DFT results

Pb3CdSn2Te4Se2 (space group Cmmm, orthorhombic)
functional: DFT (r2SCAN)
remark: doubtful: it includes the strain energy of another functional's geometry
mixing enthalpy with respect to Cmmm Pb3CdSn2Te6 and Cmmm Pb3CdSn2Se6: 31.07 meV per atom

Pb3CdSn2Te3Se3 (space group Amm2)
functional: PET-OMat-S (machine-learned potential)
remark: doubtful: the cell and its end members may not have kept one structure
mixing enthalpy with respect to Cmmm Pb3CdSn2Te6 and Cmmm Pb3CdSn2Se6: 18.88 meV per atom